DFT results

Co2Pt (I4/mmm, #139) by r²SCAN -> real relative permittivity (n² − k²) at 633 nm -13, imaginary part of the dielectric constant at a wavelength of 633 nm 25
Ba2RhAgGa (P4/nmm, #129) by r²SCAN -> real relative permittivity (n² − k²) at 633 nm -2.8, imaginary part of the dielectric constant at a wavelength of 633 nm 9.1
TaAgAu4 (P4/mmm, #123) by r²SCAN -> real relative permittivity (n² − k²) at 633 nm -15, imaginary part of the dielectric constant at a wavelength of 633 nm 14
EuPt4B (P6/mmm, #191) by r²SCAN -> real relative permittivity (n² − k²) at 633 nm -1.4, imaginary part of the dielectric constant at a wavelength of 633 nm 21